Calculated properties

Compound & Symmetry & Method & Formation energy from the elements [eV/atom] & experiment \\
\hline
monoclinic Ca8PtAu2 & C2/m & DFT (r2SCAN) & -0.55 & - \\
orthorhombic BaAgF4 & Cmcm & DFT (r2SCAN) & -2.70 & - \\
orthorhombic CsCu3Sc2S5 & Cmcm & DFT (r2SCAN) & -1.35 & - \\
orthorhombic BaSrHgAs2 & Cmc21 & r2SCAN+rVV10 & -1.11 & - \\
KNaMn2F6 & Cm & r2SCAN+U & -2.99 & - \\
cubic MnSO4 & F-43m & r2SCAN+U & -1.74 & MnSO4 (Cmcm): formation enthalpy -254.6 kcal/mol (298 K, evaluated from literature data) \\
monoclinic Y5Se & Cm & DFT (r2SCAN) & -0.55 & - \\
tetragonal YSc3Ga4 & P4/mmm & DFT (r2SCAN) & -0.62 & - \\
MgMoF5 & P21/c & r2SCAN+U & -3.17 & - \\
rhombohedral Zr2BBr2 & R-3m & r2SCAN+rVV10 & -1.35 & - \\
cubic Na3SbS3 & P213 & DFT (r2SCAN) & -1.04 & - \\
W2Ni3Si & Amm2 & DFT (r2SCAN) & -0.22 & - \\
Rb2LiRhH6 & P-3m1 & DFT (r2SCAN) & -0.47 & - \\
triclinic CuMn3Cr2(PO4)6 & P1 & r2SCAN+U & -2.19 & - \\
NaSrRuO4 & I4mm & DFT (r2SCAN) & -1.91 & - \\
C15H16ClN3O4 & P-1 & r2SCAN+rVV10 & -0.08 & - \\
monoclinic Na2NbF7 & C2/c & DFT (r2SCAN) & -3.30 & - \\
monoclinic Cs2SnAs2Se9 & P21 & r2SCAN+rVV10 & -0.54 & - \\
monoclinic CuAsSe2 & Cm & r2SCAN+rVV10 & -0.05 & CuAsSe2 (phase not stated): formation enthalpy -73.8 kJ/mol (298 K, EMF) \\
YIrIn4 & Pmma & DFT (r2SCAN) & -0.45 & - \\
monoclinic LiPoO2Br & P21/m & DFT (r2SCAN) & -1.37 & - \\
monoclinic BaY2Ge3O10 & P21/m & DFT (r2SCAN) & -2.75 & - \\
orthorhombic Y2Au3Si & Fmmm & DFT (r2SCAN) & -0.86 & - \\
hexagonal CaZnGa & P-6m2 & DFT (r2SCAN) & -0.47 & - \\
rhombohedral Y3Pt4Ge13 & R3c & DFT (r2SCAN) & -0.52 & - \\
CdAsCl & P21/m & r2SCAN+rVV10 & -0.70 & - \\
tetragonal Ba4HfAs4 & P42/nmc & r2SCAN+rVV10 & -1.35 & - \\
tetragonal Ni12PtGa3 & P4/mmm & DFT (r2SCAN) & -0.22 & - \\
tetragonal ZrZnIn2 & P4/mmm & DFT (r2SCAN) & -0.35 & - \\
tetragonal ScCrTaO6 & P42nm & r2SCAN+U & -3.00 & - \\
Mg2Ni3P & P63/mmc & DFT (r2SCAN) & -0.49 & - \\
tetragonal TiV4W3 & P4/mmm & DFT (r2SCAN) & -0.04 & - \\